DFT results

1. pristine TiN (100) facet, surface Ti atom (bonded to 5 N, and to N of the adsorbate; 0.1 Å above the adsorbate-free surface's top heavy atom) beside intact adsorbed pyridine, adsorption density 0.86 nm⁻²: r2SCAN ΔSCF on r2SCAN+rVV10 geometries (remark: its lab check passed, but had no case like this; its calibration, in a metal, may not carry over) Ti 2p3/2 binding energy (referenced to the Fermi level, calibrated to one measured line) 455.13 eV
2. pristine (001) facet of C54-type TiSi2, surface Ti atom (bonded to 8 Si, and to F of the adsorbate; 0.1 Å above the adsorbate-free surface's top heavy atom; one of 2 alike) beside reacted hexafluorobutadiene (split into C4F3 (on Si and Ti) and 3 × F (on Ti)), adsorption density 0.64 nm⁻²: PBEsol ΔSCF on r2SCAN+rVV10 geometries (remark: its lab check passed, but had no case like this; the thin slab distorts; the surface is metastable, as it has a lower form; its calibration, in a metal, may not carry over; other products may be lower) Ti 2p3/2 binding energy (referenced to the Fermi level, calibrated to one measured line) 454.40 eV